Computed values

crystal; symmetry; theory; remark; energy of formation [eV per atom]
Ga₂Al₄As₅P; P3m1; optB88-vdW; doubtful: it includes the strain energy of another functional's geometry; -0.52
Cu4TiPbS4Se2; Cm; HSE06; doubtful: it includes the strain energy of another functional's geometry; -0.53